Calculated properties

Ga6Pd4Ca (space group #187) was studied in r²SCAN, where its bulk modulus B equals 110 GPa. Sb2Si3S9 (space group #176) was studied in r²SCAN, where its hole eff. mass (directional harmonic avg.) equals 1.935 m_e. A 2D sheet of ScTeI (space group #59) (2 layers) was studied in r2SCAN+D3(BJ), where its electron affinity (EA) equals 4.4 eV. Within DFT-LDA, the (100) surface of TiVW (space group P4/nmm) (9.3 Å film) is found to have a workfunction of 3.5 eV. The (110) surface plane of In3Hf2Mg (space group #123) (8.8 Å film) was studied in DFT-LDA, where its calculated energy band gap equals 0.0 eV. The (100) surface plane of Sn2Pb3S4Se (space group #107) (4.2 Å film) was studied in GGA-PBEsol, where its surface formation energy equals 0.2 J/m2. The (110) surface plane of GaInIr2 (space group #123) (10.5 Å film) was studied in MACE-MPA-0 (machine-learned potential), where its surface formation energy equals 1.4 J/m2. Within GGA-PBEsol, LuMgNO (space group #123) is found to have a bulk modulus B of 167 GPa. Within r²SCAN, InAgMg2S4 (space group #8) is found to have an a-axis lattice constant of 14.79 Å, a unit-cell edge length b of 4.066 Å and a unit-cell edge length c of 7.065 Å. Br substituting for C in Ti3AlC (space group Pm-3m) (25% Br) was studied in r²SCAN, where its a-axis lattice constant equals 4.274 Å, its ⟨d⟩ from the doped site to its 6 NNs equals 2.352 Å and its change in average atomic volume equals 7.859 %. Within optB88-vdW, Ir5TiMg2B2 (space group #127) (remark: doubtful) is found to have a DOS within ~0.4 eV of E_F of 0.232 states/eV per atom. Within BEEF-vdW, CuIn4AlSe8 (space group P-42m) is found to have an elastic stiffness c13 of 20.04 GPa, an elastic stiffness c33 of 39.18 GPa, an elastic stiffness c44 of 21.79 GPa and a Poisson's ratio (Voigt–Reuss–Hill average) of 0.248.